Crystal, Space group, Case, Functional, Calculated band-gap energy [eV]
In2NP, P-6m2, -, PBE+D3, 0.00
Ag-Cu-Al compound AgCuAl2, Imm2, -, DFT (r2SCAN), 0.00
GeSi3O8, C2/m, -, GW (G0W0@PBE), 6.94
LiLaGeP2, Pmmm, -, LDA (VWN), 0.00
YTaIBr7, P1, -, r2SCANh, 2.06
ordered Ge0.5Sn0.5O, P4mm, at the lattice parameters of CdSnO2, LDA+U, 1.05
cadmium tin oxide (CdSnO2), P4/nmm, at 3 gigapascals, DFT (PBEsol), 0.00
GeSi2O6, C222, -, DFT-LDA, 4.45